AgRe8Te8Se8Cl31 in P1 was studied in HSE06+D3, where its calculated energy gap including spin-orbit interaction equals 2.44 eV, its ρ_calc equals 4.93 g/cm^3 and its energy relative to the most stable decomposition products equals 17 meV/atom.
Within DFT (r2SCAN), the (100) surface of K3ZnH5 in I4/mcm is found to have a surface energy of 0.25 J m⁻².
Within the study of adsorption in HSE06+D4 (starting from r2SCAN's structures), the (0001) surface of ScHf8Mo4Sn3B20 in P-3m1 is found to have a HSE06-D4 E_ad of H of 0.44 eV and a difference in adsorption energies (H minus CO) at the HSE06-D4 level of 1.37 eV.
Within DFT (r2SCAN), Ba7In4HfTa4O24 in R3m is found to have a modulus of rigidity of 91 GPa and a Young's modulus E of 231 GPa.
Within DFT (r2SCAN), RbHf2ZrNbN5 in R3m is found to have a net spin moment of 0.00 μB per atom.
Hydrogen at an interstitial site in HgBe2Te3 in Cmc21 was studied in the study of a defect (r2SCAN+rVV10, against HSE06's band edges), where its ΔE_f of the defect at midgap under optimal growth conditions for its formation equals 1.20 eV.
Within hybrid DFT (HSE06), ordered Ga0.5Al1.5O3 in P-1 (carriers: electrons) is found to have a HSE06 electron effective mass along the lightest direction of 0.36 m_e, a HSE06 electron effective mass along the heaviest direction of 0.40 m_e, an assured HSE06 electron DOS effective mass of 0.37 m_e, an electron complexity factor (HSE06) of 1, an assured N_v*K* for electrons (HSE06) of 1 and a minimum vertical separation between the two lowest conduction bands near the CBM (HSE06) of 2.39 eV.
GdAgHg6Cd4Te4Se8(3-10) in P1 was studied in r2SCAN+rVV10, where its surface energy equals 0.30 J m⁻².